Simulation summary

## gaseous AlCl3, 10 Pa in 100 Pa of N2
unimolecular rate theory on CCSD(T)//PBE0-D3(BJ) results
remark: the same calculation in ωB97M-V missed its lab check on main-group rates; faster routes may be missing
log10 of an upper bound on the total one-step unimolecular decomposition rate in s⁻¹ (100 °C): -55.0
log10 of an upper bound on the total one-step unimolecular decomposition rate in s⁻¹ (200 °C): -39.3
log10 of an upper bound on the total one-step unimolecular decomposition rate in s⁻¹ (300 °C): -29.6
log10 of an upper bound on the total one-step unimolecular decomposition rate in s⁻¹ (400 °C): -23.4